First-principles data

crystal; symmetry; system; theory; remark; result
nitrogen substituting for oxygen in amorphous gallium zinc oxide with Ga:Zn = 5:1; -; charge state 0, N–Ga bond lengths 1.86, 1.90 and 1.98 Å; r²SCAN; a learned potential made the glass; AIM charge q(N) of that atom -1.18 e
diamond cubic Si; Fd-3m; C on Si's site next to Zn on Si's site, charge -1, Cs but nearly C3v symmetry; RPBE at r2SCAN's lattice; -; ⟨d(C–Si)⟩ (defect C, 3 neighbors, 64-site cell, 1 k-point) 1.956 Å
an isolated pair of neutral Mo and Bi atoms; -; lowest electronic state found, spin-unrestricted; scalar-relativistic r2SCAN; -; "net number of unpaired spins at a separation of 1 Å 1; net number of unpaired spins at a separation of 1.1 Å 1; net number of unpaired spins at a separation of 1.2 Å 1; net number of unpaired spins at a separation of 1.3 Å 1; net number of unpaired spins at a separation of 1.4 Å 1; net number of unpaired spins at a separation of 1.5 Å 3"
ClF₃ on alpha-cristobalite SiO₂(101) bearing 4.9 surface Si-CH₃ groups per nm²; -; molecular adsorbate, areal density 0.61 nm⁻²; r2SCAN+rVV10; at best metastable, as a reacted form is lower in r2SCAN+rVV10; "Bader charge on the adsorbate (net, positive for electron loss) -0.10 e; vacuum level shift upon adsorption 0.26 eV"